{"compound": "rubidium vanadium oxide Rb3V5O14", "space_group": "#157", "system": "at 300 kelvin", "method": "r²SCAN", "lattice thermal conductivity κL of an individual 100 nm crystallite along the a axis [W/mK]": 1.3, "lattice contribution to the thermal conductivity along b within one grain of size 100 nm [W/mK]": 1.3, "c-axis lattice thermal conductivity of a single 100 nm grain [W/mK]": 0.43}
{"compound": "monoclinic barium magnesium disilicate", "system": "conduction electrons", "method": "HSE06 + spin-orbit coupling", "absolute Seebeck coefficient S(T = 900 K) at doping level N = 1e+18 cm⁻³ [μV K⁻¹]": -534, "absolute Seebeck coefficient S(T = 900 K) at doping level N = 1e+19 cm⁻³ [μV K⁻¹]": -337, "absolute Seebeck coefficient S(T = 900 K) at doping level N = 1e+20 cm⁻³ [μV K⁻¹]": -155}
{"compound": "calcium tetrafluoroborate (Ca(BF4)2)", "space_group": "#12", "method": "r2SCAN+rVV10", "remark": "has imaginary modes", "minimum phonon frequency (negative if imaginary) [cm^-1]": -86, "maximum phonon frequency [cm^-1]": 1206, "ωLO,max at Γ [cm^-1]": 1201}
{"compound": "uklonskovite (NaMg(SO4)F·2H2O)", "method": "r²SCAN", "nearest-neighbour H–O distance [Å]": 0.98, "nearest-neighbour S–O distance [Å]": 1.45, "nearest-neighbour Mg–F distance [Å]": 1.94, "nearest-neighbour Na–F distance [Å]": 2.26}
{"compound": "rubidium beryllium fluoroborate (RbBe2(BO3)F2)", "space_group": "#167", "system": "at 300 kelvin", "method": "r²SCAN", "phonon frequency at which cumulative κ_lat reaches 50% of the total [cm^-1]": 265, "phonon frequency at which cumulative κ_lat reaches 90% of the total [cm^-1]": 576}
{"compound": "barium molybdenum fluoride BaMoF7", "space_group": "#11", "method": "r2SCAN+U", "remark": "has imaginary modes; without LO-TO splitting", "highest phonon wavenumber at q = 0 (without LO–TO splitting) [cm^-1]": 633}
{"compound": "BeGeP2", "space_group": "I-42d", "method": "r²SCAN", "F_vib(50 K) [meV/atom]": 63, "F_vib(100 K) [meV/atom]": 62, "F_vib(200 K) [meV/atom]": 53, "F_vib(298 K) [meV/atom]": 37, "F_vib(600 K) [meV/atom]": -49, "F_vib(1000 K) [meV/atom]": -220}
{"compound": "AgAsS", "space_group": "#62", "system": "conduction electrons", "method": "r2SCAN + spin-orbit coupling", "remark": "The undoped crystal's own electrons and holes change the coefficient by 10 μV/K or more up to 10¹⁹ per cm³ at 300 K, up to 10¹⁹ at 600 K and up to 10²⁰ at 900 K, and the second set's often at heavier doping and lower temperature too. Those values hang on the gap, and on giving electrons and holes the same relaxation time. r2SCAN usually makes a gap too narrow. HSE06 gives these bands a gap of 0.60 eV", "absolute Seebeck coefficient S(T = 600 K) at doping level N = 1e+18 cm⁻³ [μV K⁻¹]": -72, "absolute Seebeck coefficient S(T = 600 K) at doping level N = 1e+19 cm⁻³ [μV K⁻¹]": -151, "absolute Seebeck coefficient S(T = 600 K) at doping level N = 1e+20 cm⁻³ [μV K⁻¹]": -188, "absolute Seebeck coefficient S(T = 600 K) at doping level N = 1e+21 cm⁻³ [μV K⁻¹]": -61}
{"compound": "HfNiCuSi2", "space_group": "I-4m2", "method": "r²SCAN", "transition temperature Tc calculated with μ* set to 0.10 [K]": 0.00, "transition temperature Tc calculated with μ* set to 0.16 [K]": 0.00}
{"compound": "Pt5TlAs", "space_group": "P4/mmm", "system": "holes", "method": "r2SCAN + spin-orbit coupling", "remark": "The undoped crystal's own electrons and holes change the coefficient by 10 μV/K or more up to 10²⁰ per cm³ at 300 K, up to 10²¹ at 600 K and up to 10²¹ at 900 K, and the second set's often at heavier doping and lower temperature too. Those values, of which some even have their sign reversed, hang on the overlap, and on giving electrons and holes the same relaxation time. r2SCAN can close a real gap. HSE06 gives these bands no gap", "absolute Seebeck coefficient S(T = 300 K) at doping level N = 1e+18 cm⁻³ [μV K⁻¹]": -2, "absolute Seebeck coefficient S(T = 300 K) at doping level N = 1e+19 cm⁻³ [μV K⁻¹]": -2, "absolute Seebeck coefficient S(T = 300 K) at doping level N = 1e+20 cm⁻³ [μV K⁻¹]": -2, "absolute Seebeck coefficient S(T = 300 K) at doping level N = 1e+21 cm⁻³ [μV K⁻¹]": 4}
{"compound": "trigonal thulium trihydride", "system": "conduction electrons", "method": "HSE", "absolute Seebeck coefficient S(T = 900 K) at doping level N = 1e+18 cm⁻³ [μV K⁻¹]": 9, "absolute Seebeck coefficient S(T = 900 K) at doping level N = 1e+19 cm⁻³ [μV K⁻¹]": -65, "absolute Seebeck coefficient S(T = 900 K) at doping level N = 1e+20 cm⁻³ [μV K⁻¹]": -136}
{"compound": "Ag2HgSiO4", "space_group": "Fmm2", "method": "r²SCAN", "nearest-neighbour Si–O distance [Å]": 1.63, "nearest-neighbour Hg–O distance [Å]": 2.13, "nearest-neighbour Ag–O distance [Å]": 2.31}
{"compound": "Sr2CaS3", "space_group": "P-3m1", "system": "holes", "method": "r2SCAN + spin-orbit coupling", "absolute Seebeck coefficient S(T = 600 K) at doping level N = 1e+18 cm⁻³ [μV K⁻¹]": 651, "absolute Seebeck coefficient S(T = 600 K) at doping level N = 1e+19 cm⁻³ [μV K⁻¹]": 453, "absolute Seebeck coefficient S(T = 600 K) at doping level N = 1e+20 cm⁻³ [μV K⁻¹]": 263, "absolute Seebeck coefficient S(T = 600 K) at doping level N = 1e+21 cm⁻³ [μV K⁻¹]": 107}
{"compound": "SrRh2(SeO3)4", "space_group": "#10", "method": "r²SCAN", "√⟨u²⟩ per Cartesian component for Sr at 298 K [Å]": 0.092, "√⟨u²⟩ per Cartesian component for Rh at 298 K [Å]": 0.069, "√⟨u²⟩ per Cartesian component for Se at 298 K [Å]": 0.078, "√⟨u²⟩ per Cartesian component for O at 298 K [Å]": 0.103}
{"compound": "CsBi2CuS4", "space_group": "Cmc21", "method": "r2SCAN+rVV10", "√⟨u²⟩ per Cartesian component for Cs at 0 K [Å]": 0.046, "√⟨u²⟩ per Cartesian component for Bi at 0 K [Å]": 0.038, "√⟨u²⟩ per Cartesian component for Cu at 0 K [Å]": 0.056, "√⟨u²⟩ per Cartesian component for S at 0 K [Å]": 0.058}
{"compound": "NiMn2O8", "space_group": "P-3", "system": "at 300 K", "method": "r2SCAN+U+rVV10", "median heat-carrier speed in the most thermally conductive direction [km s⁻¹]": 2.2, "median τph (heat carriers, highest-κ direction) [ps]": 6.2}